Simulation summary

Formula & Case & Method & Remark & Result \\
\hline
gallium(III) nitride & platinum at the gallium position, charge +1, spin 1, about Cs symmetry, nucleus: N with 3 Ga at 1.95 to 1.96 Å and 1 Pt at 2.11 Å, 2.11 Å from the atom with the most spin & PBEsol on HSE06 geometries & the ground state is unsure & isotropic hyperfine parameter A$_{iso}$ of ¹⁴N 14.9 MHz; dipolar hyperfine coupling T of ¹⁴N (A∥ = A$_{iso}$ + 2T) 5.73 MHz; quadrupolar coupling constant C$_{Q}$ for nitrogen-14 1.21 MHz; Voronoi spin population of the atom 0.308 electrons \\
aluminum nitride & nitrogen vacancy complexed with hafnium at the aluminum position, charge 0, spin 1, about Cs symmetry, nucleus: N with 4 Al at 1.87 to 1.92 Å, 3.63 Å from the atom with the most spin, mean of 2 alike & HSE06 & - & isotropic hyperfine parameter A$_{iso}$ of ¹⁴N 9.21 MHz; dipolar hyperfine coupling T of ¹⁴N (A∥ = A$_{iso}$ + 2T) 1.23 MHz; quadrupolar coupling constant C$_{Q}$ for nitrogen-14 -0.14 MHz; quadrupole asymmetry parameter 0.74; Voronoi spin population of the atom 0.053 electrons; integrated s spin density inside the atomic PAW sphere 0.006 electrons \\